First-principles data

DFT-r2SCAN gives the (010) surface of Ca2AuZn5 in Cmcm a specific surface energy of 0.84 J/m².

DFT-r2SCAN predicts that a (110) slab of NbTc$_2$Ti in Fm$\bar{3}$m, no. 225 has a specific surface energy of 2.87 J/m².

DFT-r2SCAN gives a (104) slab of Ag$_3$Mg$_4$Tl in P4/mmm, no. 123 a specific surface energy of 0.76 J/m².

DFT-r2SCAN gives a (10$\bar{1}$0) slab of Ca$_2$Ge$_7$Pd$_{12}$ in P$\bar{6}$, no. 174 a specific surface energy of 1.16 J/m².

DFT-r2SCAN predicts that a (10$\bar{1}$4) slab of B$_{16}$Ca$_7$LiO$_{48}$Zr$_8$ in P1, no. 1 has a specific surface energy of 0.84 J/m².

DFT-r2SCAN predicts that the (311) surface of MgB12 in Fm-3m (remark: perhaps lowered by a distortion) has a specific surface energy of 2.56 J/m².

r²SCAN+D4 gives a (001) slab of AgBr$_3$Hg in C2/m, no. 12 a specific surface energy of 0.11 J/m².

DFT-r2SCAN predicts that a (001) slab of O$_{16}$Ti$_7$Zr in P1, no. 1 has a specific surface energy of 1.16 J/m².

DFT-r2SCAN predicts that a (10$\bar{1}$) slab of Al$_{12}$InN$_{24}$Sc$_{11}$ in Pm, no. 6 has a specific surface energy of 1.84 J/m².

DFT-r2SCAN gives a (101) slab of BNi$_5$Si in P4/mmm, no. 123 a specific surface energy of 2.46 J/m².

DFT-r2SCAN predicts that the (0001) surface of BaAl2Ti2O8 in P-3 (remark: may be polar) has a specific surface energy of 1.90 J/m².

DFT-r2SCAN predicts that a (111) slab of Al$_3$Nb in Pm$\bar{3}$m, no. 221 has a specific surface energy of 0.86 J/m².

DFT-r2SCAN gives a (120) slab of Hf$_5$Te$_4$ in I4/m, no. 87 a specific surface energy of 0.69 J/m².

DFT-r2SCAN predicts that a (110) slab of TiW$_3$ in Fm$\bar{3}$m, no. 225 has a specific surface energy of 3.04 J/m².

r²SCAN+rVV10 gives a (001) slab of As$_3$Cd$_2$SbSn$_2$ in C2, no. 5 a specific surface energy of 0.65 J/m².

r²SCAN+rVV10 predicts that the (111) surface of PbCuAsS3 in Pmn21 has a specific surface energy of 0.49 J/m².